First-principles data

crystal & space group & system & theory & remark & net unpaired spin inside the atomic Voronoi polyhedron [electrons] \\
\hline
HfO2 & #29 & Si–N defect pair (Si(Hf)–N(O)), charge 0, spin 1/2, on the O site with 3 Hf at a mean 2.10 Å, about C1 symmetry, nucleus: Si with 4 O at 1.69 to 1.97 Å and 1 N at 1.83 Å, part of the defect, 1.83 Å from the atom with the most spin & r2SCAN on HSE06 geometries & this charge is never the stable one; the electron may be partly the host's own & -0.014 \\
3C-SiC & F-43m & P on Si's site next to interstitial H, 3C polytype, charge +1, spin 1/2, about C3v symmetry, nucleus: Si with 4 C at 1.87 to 1.92 Å, 3.15 Å from the atom with the most spin, mean of 6 alike & r2SCAN on HSE06 geometries & this charge is never the stable one & 0.013 \\